Computed values

| crystal | space group | functional | density of states within about 0.2 eV of the Fermi level [states/eV per atom] | mean Fermi velocity [10⁵ m/s] |
|---|---|---|---|---|
| titanium monoboride | Cmcm | AM05 | 0.541 | 3.679 |